Computed values

Na3Mg2RuO6 (space group C2/m); r²SCAN; net magnetic moment: 0.00 μB/atom